Calculated properties

## GeSc2SeTe3 (space group Imm2, no. 44), neutral Sc monovacancy (V_Sc) (next to 2 Se and 4 Te), 35-atom cell
PBEsol results
avg. 1NN radial relaxation around the defect (+ outward, − inward): 0.068 Å
largest displacement of a host atom: 0.549 Å